Q: What does the RPA on the rivals' mixture (on PBEsol's orbitals) give for Ag2IBr (space group P4/mmm, #123)?
A: The RPA energy relative to competing phases is 21 meV per atom.